{"compound": "the reaction MoH2Cp2* + O* → MoH2(Cp)* + cyclo[CH(O)CHCHCHCH]* on Mo(110)", "method": "rev-vdW-DF2", "Mo-C distance in the transition state (breaking bond) [Å]": 2.62, "C-O distance in the transition state (forming bond) [Å]": 1.73, "magnitude of the transition state's imaginary frequency (rigid slab) [cm-1]": 451, "net Bader charge on the adsorbate in the transition state [e]": -2.02, "zero-point correction to the forward barrier [eV]": -0.06}
{"compound": "reaction Mo((CH3)3CN)(N(CH3)2)* → Mo(N(CH3)2)* + (CH3)3CN* on Si-terminated tetragonal MoSi2(112)", "method": "rev-vdW-DF2", "remark": "an earlier saddle may be higher; the saddle is mainly another motion than the bond's breaking", "Mo-C distance in the transition state (breaking bond) [Å]": 2.62, "magnitude of the transition state's imaginary frequency (rigid slab) [cm-1]": 31, "net Bader charge on the adsorbate in the transition state [e]": -1.56, "zero-point correction to the forward barrier [eV]": -0.05}
{"compound": "the reaction Mo(cyclo[CCHCHCHCHCH])(C6H6)* → Mo(C6H6)* + cyclo[CCHCHCHCHCH]* on Mo/N-terminated β-Mo2N(001)", "method": "rev-vdW-DF2", "remark": "a much lower path may exist", "Mo-C distance in the transition state (breaking bond) [Å]": 2.79, "magnitude of the transition state's imaginary frequency (rigid slab) [cm-1]": 65, "net Bader charge on the adsorbate in the transition state [e]": -1.62, "zero-point correction to the forward barrier [eV]": 0.01}